Simulation summary

Task: estimate the PBE result for a thin film exposing the (100) face of MnP (about 8 Å thick, with boron in place of the outermost phosphorus).
Answer: density of states within about 0.2 eV of the Fermi level 0.687 states/eV per atom, spin polarisation near the Fermi level -29.75 % and largest spin moment on one atom 2.100 μB

Q: What does LDA give for the (100) face of PtNiAl$_{2}$ (I4/mmm) (d$_{slab}$ = 10.4 Å)?
A: The density of states within about 0.2 eV of the Fermi level is 0.393 states/eV per atom.

Task: estimate the LDA result for the (110) surface of CoNiSi4 (I41/amd) (5.7 Å film).
Answer: density of states within about 0.2 eV of the Fermi level 0.581 states/eV per atom

Task: estimate the PBE result for the (110) face of TaTiC$_{2}$ (P4/mmm) (d$_{slab}$ = 10.9 Å).
Answer: density of states within about 0.2 eV of the Fermi level 0.321 states/eV per atom

Q: What does PBE give for the (001) face of pyrite-type PdSe$_{2}$ (d$_{slab}$ = 12.4 Å) (remark: doubtful)?
A: The density of states within about 0.2 eV of the Fermi level is 0.477 states/eV per atom.

Q: What does PBE give for the (10$\bar{1}$0) face of PdNi$_{2}$ (P$\bar{3}$m1) (d$_{slab}$ = 4.6 Å)?
A: The density of states within about 0.2 eV of the Fermi level is 1.787 states/eV per atom, the spin polarisation near the Fermi level is -80.70 % and the largest spin moment on one atom is 0.877 μB.

Q: What does r2SCAN+rVV10 give for the (100) surface of TiMoSi2 (Pmn21) (7.9 Å film)?
A: The density of states within about 0.2 eV of the Fermi level is 0.658 states/eV per atom.

Q: What does WC give for a (110) film of TiAl (about 10 Å thick ({100} on the underlying cubic axes), with Ge for the outermost Al)?
A: The density of states within about 0.2 eV of the Fermi level is 0.806 states/eV per atom.